## SrPtSn4 (#63)
r²SCAN results
ε″ (interband, 3 eV): 12
ε″ (interband, 5 eV): 6.3

## Mg4P2O (I4/mmm)
r²SCAN results
electron density-of-states effective mass: 0.57 m₀
N_c at 300 K: 1.1e+19 cm⁻³
energy separation to the next conduction band: 1.40 eV
effective mass of a hole (m*_h): 0.71 m₀
m*_DOS,h: 2.1 m₀
300 K effective density of valence-band states N_V: 7.5e+19 cm⁻³

## defect chalcopyrite HgAl2Se4
r²SCAN results
effective mass of conduction electrons within the a–b plane: 0.18 m₀
electron effective mass m_e* along the c direction: 0.33 m₀

## LaAu3In7 (#167)
r²SCAN results
lanthanum 5d density of states at the Fermi energy per eV per lanthanum atom: 0.43
lanthanum 4f density of states at the Fermi energy per eV per lanthanum atom: 0.081
gold 5d density of states at the Fermi energy per eV per gold atom: 0.048
indium 5s density of states at the Fermi energy per eV per indium atom: 0.055
indium 5p density of states at the Fermi energy per eV per indium atom: 0.20

## Ag4SiSe4 (#8)
r²SCAN+SOC results
SOC-induced valence-band spin splitting: 31 meV
conduction-band spin splitting: 0.00 meV
conduction band spin splitting parameter α_c: 0.22 eV Å

## Ca2Pd3In (R-3m)
r²SCAN results
EFG V_zz (Ca): 0.22 ×10²¹ V/m²
EFG asymmetry parameter η at the Ca site: 0.00
Ca quadrupolar coupling constant C_Q (absolute value): 0.222 MHz
highest pure quadrupole resonance frequency of calcium: 0.047 MHz
EFG V_zz (Pd): -10.0 ×10²¹ V/m²
EFG asymmetry parameter η at the Pd site: 0.41

## NaTl3Ga2I6 (#12)
r²SCAN+rVV10 results
EFG V_zz (Na): 0.085 ×10²¹ V/m²
EFG asymmetry parameter η at the Na site: 0.64
Na quadrupolar coupling constant C_Q (absolute value): 0.213 MHz
highest pure quadrupole resonance frequency of sodium: 0.114 MHz
EFG V_zz (Ga): 0.30 ×10²¹ V/m²
EFG asymmetry parameter η at the Ga site: 0.42

## Sc2Pt2Ga3Si (#8)
r²SCAN results
Drude plasma energy ħΩ_p: 3.57 eV
square root of the mean-square Fermi velocity: 5.61 ×10⁵ m/s
product of resistivity and mean free path: 23.6 ×10⁻¹⁶ Ω m²
min. plasma freq.: 2.51 eV
highest plasma frequency ω_p in any direction: 4.30 eV
ρλ product along the best axis: 16.8 ×10⁻¹⁶ Ω m²

## K3Na8Fe(NO3)2(SO4)6·6H2O (R-3)
r²SCAN+U+rVV10 results
spacing between the uppermost valence band and the next one of like spin: 0.00 eV
separation of the valence-band edges of the two spin channels: 0.00 eV

## C12H18Br2N2O2 (#2)
r²SCAN+rVV10 shifted to the HSE06 gap results
calculated absorption onset relative to the band gap: 0.01 eV
E_onset (direct absorption, α = 10/μm): 2.86 eV
optical absorption coefficient for vertical transitions at a wavelength of 589 nm: 0.00 per μm
ideal solar conversion efficiency of a 0.5 micron thick PV cell without phonon-assisted absorption: 8.2 %

## Pt3Zn4 (#166)
r²SCAN results
formation energy per atom: -0.5 eV per atom

## Li3Sc2HfS6 (#12)
r²SCAN results
cell volume per atom: 18 A^3/atom

## Cs3Cu2SnBr9 (P-3m1)
r²SCAN+rVV10 results
Sn 5p electron count per atom (filled states): 1.8
Br 4p electron count per atom (filled states): 5.5
centre of gravity of the occupied Br 4p states with respect to the Fermi energy: -2.71 eV

## C2H4CdCl2N4 (#14)
r²SCAN+rVV10 results
elastic constant C11: 34.4 GPa
elastic constant C12: 18.8 GPa
elastic constant C13: 21.4 GPa
elastic constant C22: 65.3 GPa
elastic constant C23: 25.0 GPa
elastic constant C33: 74.6 GPa

## Ti2Rh3Zn2 (#12)
r²SCAN results
mean net atomic charge of Ti from Bader analysis: 1.50 e
mean net atomic charge of Rh from Bader analysis: -1.06 e
mean net atomic charge of Zn from Bader analysis: 0.08 e

## C2H10MoN2O10S2 (C2/c)
r²SCAN+U+rVV10 results
valence-band separation E_v1 − E_v2: 0.00 eV

## Ta3CoN (P-1)
r²SCAN results
density of states at the Fermi level with spin-orbit coupling: 0.66 per eV per atom
E_coh with spin-orbit coupling: 7.07 eV per atom

## Cs2PuCl5 (#62)
r²SCAN+U results
cell volume per atom: 36 A^3/atom

## La3RuBr3 (#214)
r²SCAN+rVV10 results
unscreened Drude plasma energy: 1.32 eV
lowest plasmon energy: 10.51 eV
solar absorptance α_s (opaque): 70 %
VLT (10 nm film): 46 %
mean ε2 over 800–2500 nm (interband only, no Drude term): 5.9

## In2Ga6Sn (#164)
r²SCAN results
ε″ (interband, 3 eV): 8.7
ε″ (interband, 5 eV): 1.8

## BeS (#186)
r²SCAN+SOC results
SOC-induced valence-band spin splitting: 0.00 meV
conduction-band spin splitting: 0.00 meV

## MgPdAgAu (#216), 197Au Mössbauer spectrum
r²SCAN results
electric quadrupole splitting at the gold nucleus: 0.00 mm/s

## YbMn2As2 (#164)
r²SCAN results
Yb 5d electron count per atom (filled states): 1.9
Yb 4f electron count per atom (filled states): 13.8
centre of gravity of the occupied Yb 4f states with respect to the Fermi energy: -0.33 eV
Mn 3d electron count per atom (filled states): 5.5
centre of gravity of the occupied Mn 3d states with respect to the Fermi energy: -3.82 eV
As 4s electron count per atom (filled states): 1.5

## SrCu3Zn2 (#63)
r²SCAN results
ε″ (interband, 0.5 eV): 84
ε″ (interband, 0.75 eV): 53
ε″ (interband, 1 eV): 43
ε″ (interband, 1.25 eV): 38
ε″ (interband, 1.5 eV): 28
ε″ (interband, 2 eV): 13